Calculated properties

| Compound | Space group | Case | Method | Remark | Result |
|---|---|---|---|---|---|
| Bi₄AgRhLa₂ | P-4m2, no. 115 | neutral Bi vacancy defect (VBi) (site 1 of 3), periodic cell with 32 atoms | r2SCAN meta-GGA | - | density of states within about 0.4 eV of the Fermi level 0.602 states/eV per atom |
| Sn₉Y₂Sr | P4/mmm, no. 123 | neutral Sn vacancy defect (VSn) (site 4 of 4), periodic cell with 24 atoms | HSE06 hybrid DFT | - | density of states within about 0.4 eV of the Fermi level 0.408 states/eV per atom |
| NiCo₂Ta | P4/mmm, no. 123 | neutral Ta vacancy defect (VTa), periodic cell with 32 atoms | BEEF-vdW | - | density of states within about 0.4 eV of the Fermi level 0.860 states/eV per atom; spin polarisation near the Fermi level -51.61 %; net spin moment of the cell 10.78 μB; largest spin moment on one atom 0.927 μB |
| Al₁₆Pt₇Ti₆ | Fm-3m, no. 225 | Pt-site Ni (NiPt) (site 1 of 2), substituted fraction x = 1/7 | HISS | - | density of states within about 0.4 eV of the Fermi level 0.221 states/eV per atom |
| Zr₂Al₄C₅ | C2/m, no. 12 | Al-site Pb (PbAl) (site 1 of 2), substituted fraction x = 1/12 | DFT (PBEsol) | doubtful: it relaxed to a cell whose proportions differ from the given one's by over 8% | density of states within about 0.4 eV of the Fermi level 0.125 states/eV per atom |
| Pt₂YMg | Fm-3m, no. 225 | - | HSE06 hybrid DFT | - | density of states within about 0.4 eV of the Fermi level 0.368 states/eV per atom |
| Ga₄Ag₆Ca | P-6m2, no. 187 | Ga-site Cd (CdGa) (9-fold site), substituted fraction x = 1/12 | DFT (PBEsol) | - | density of states within about 0.4 eV of the Fermi level 0.364 states/eV per atom |
| NbHfK₂O₆ | Fm-3m, no. 225 | K-site Cs (CsK), substituted fraction x = 1/8 | DFT-LDA | - | density of states within about 0.4 eV of the Fermi level 0.500 states/eV per atom |
| MoTiHf₂N₂ | Amm2, no. 38 | N-site O (ON) (next to 4 Hf, 1 Mo and 1 Ti), substituted fraction x = 1/8 | DFT (PBEsol) | - | density of states within about 0.4 eV of the Fermi level 0.565 states/eV per atom |
| Nb2GaC MAX phase | P63/mmc | Ge substituting for Ga, 1 in 8 | r²SCAN+SOC | - | density of states within about 0.4 eV of the Fermi level 0.400 states/eV per atom |
| RhCr | P4/mmm, no. 123 | - | MS-PBEl | - | density of states within about 0.4 eV of the Fermi level 0.921 states/eV per atom |
| NiZrSi | Imm2, no. 44 | - | DFT (PBEsol) | - | density of states within about 0.4 eV of the Fermi level 0.580 states/eV per atom |
| Cs2ZnF5 | P4/mmm | - | r2SCAN meta-GGA | doubtful: the average over energy may be far from the value at the Fermi level itself, and can even change the other way | density of states within about 0.4 eV of the Fermi level 0.509 states/eV per atom |
| IrNb | Pmma, no. 51 | Nb-site Ta (TaNb) (site 1 of 2), substituted fraction x = 1/12 | r²SCAN+SOC | - | density of states within about 0.4 eV of the Fermi level 0.844 states/eV per atom |
| Mo₃Zr₂Si₄ | P2₁/c, no. 14 | - | r²SCAN+SOC | - | density of states within about 0.4 eV of the Fermi level 0.545 states/eV per atom |
| Ru2Zn11In | Pmma | middle pair | r2SCAN meta-GGA | - | density of states within about 0.4 eV of the Fermi level 0.354 states/eV per atom; interaction energy of the pair (negative for attraction) -0.097 eV |
| pyrite iridium(IV) oxide | - | O-site Se (SeO), substituted fraction x = 1/16 | r2SCAN meta-GGA | - | density of states within about 0.4 eV of the Fermi level 0.564 states/eV per atom |
| W₄TaN₅ | P-6m2, no. 187 | neutral W vacancy defect (VW) (site 2 of 2), periodic cell with 40 atoms | HSE06 hybrid DFT | - | density of states within about 0.4 eV of the Fermi level 0.312 states/eV per atom |
| ZnSnGe₂O₆ | R3, no. 146 | - | r2SCAN meta-GGA | - | density of states within about 0.4 eV of the Fermi level 0.115 states/eV per atom |
| Bi₄GaIn₃ | P-43m, no. 215 | - | MS-B86bl | - | density of states within about 0.4 eV of the Fermi level 0.451 states/eV per atom |
| AgAuCu2In8 | I4/mmm | - | r2SCAN meta-GGA | - | density of states within about 0.4 eV of the Fermi level 0.337 states/eV per atom; energy of mixing from AuCuIn4 and AgCuIn4 in the P4/mmm structure 0.952 meV/atom |
| TiHfGe | I4/mmm, no. 139 | neutral B interstitial (Bᵢ), periodic cell with 30 atoms | optB88-vdW | - | density of states within about 0.4 eV of the Fermi level 0.755 states/eV per atom |
| Pt₉RuMg₂ | P4/mmm, no. 123 | Pt-site Ag (AgPt) (site 3 of 4), substituted fraction x = 1/18 | HSE06 hybrid DFT | - | density of states within about 0.4 eV of the Fermi level 0.564 states/eV per atom |
| SnNbS₃Se | P3m1, no. 156 | S-site N (NS) (site 6 of 6), substituted fraction x = 1/18 | HISS | - | density of states within about 0.4 eV of the Fermi level 0.275 states/eV per atom |